DFT results

- a Ge dangling bond (backed by three Ge) near the interface of HfO2 on Ge(001), 0.7 Å into the Ge from interface 2, the lower (001) face of Ge against HfO2, total charge 0, reaction: Ge• + HF → Ge-F + H: LC-ωPBE (remark: one path at one site in one model; an end point may not be fully relaxed; not checked against measurements) energy of the separated products relative to the separated reactants 0.87 eV
- •As≡Ga3 center near the interface of HfO2 on GaAs(110), 1.2 Å into the GaAs from interface 2, the lower (110) face of GaAs against HfO2, total charge 0, reaction: As• + HCl → As-Cl + H: HSE06 (remark: one path at one site in one model; not checked against measurements) energy of the separated products relative to the separated reactants 2.26 eV
- Si0.75Ge0.25(110)/SiO2 interface with Si0.75Ge0.25 pseudomorphically strained to Si, Si dangling bond (backed by three Si, a centre of the Pb family) near the interface, 0.9 Å into the Si0.75Ge0.25 from interface 1, total charge 0, reaction: Si• + HCl → Si-Cl + H: r²SCAN+rVV10 (remark: one path at one site in one model; not checked against measurements) energy of the separated products relative to the separated reactants 0.50 eV
- silicon dangling bond with back bonds to two silicon atoms and one oxygen atom near the interface of HfO2/nitrided SiO2 on (001) silicon, 0.4 Å into the Si from interface 4, the lower (001) face of Si against SiO2, total charge 0, reaction: Si• + H2 → Si-H + H: r²SCAN+rVV10 (remark: one path at one site in one model; the same calculation in HSE06 missed its lab check) energy of the separated products relative to the separated reactants 0.99 eV
- C dangling bond on a C adatom above a subsurface second-layer C, back-bonded to three Si, near the interface of SiO2 with the polar (0001) and (000-1) faces of 4H-SiC, 0.5 Å into the amorphous SiO2 from interface 1, the Si face, (0001), of 4H-SiC against SiO2, total charge 0, reaction: C• + HF → C-F + H: r²SCAN+rVV10 (remark: one path at one site in one model; an end point may not be fully relaxed; not checked against measurements) energy of the separated products relative to the separated reactants 1.14 eV
- nitrided SiO2 layer on Si(001), Si dangling bond (backed by three Si, a centre of the Pb family) near the interface, 1.0 Å into the Si from interface 1, total charge 0, reaction: Si• + H2 → Si-H + H: HSE06 (remark: one path at one site in one model; this method missed its lab check) energy of the separated products relative to the separated reactants 1.30 eV
- Ge3≡Ge• dangling bond near the SiO2/Ge(001) interface, 0.7 Å into the Ge from interface 1, total charge 0, reaction: Ge• + HF → Ge-F + H: r²SCAN (remark: one path at one site in one model; an end point may not be fully relaxed; not checked against measurements) energy of the separated products relative to the separated reactants 1.31 eV
- threefold As with two Ga and one As neighbour, carrying a dangling bond, near the interface of Al2O3 on As-terminated GaAs(001), 1.6 Å into the GaAs from interface 2, the lower As-terminated (001) face of GaAs against Al2O3, total charge 0, reaction: As-H + HF → As-F + H2: HISS (remark: one path at one site in one model; an end point may not be fully relaxed; not checked against measurements) energy of the separated products relative to the separated reactants -0.04 eV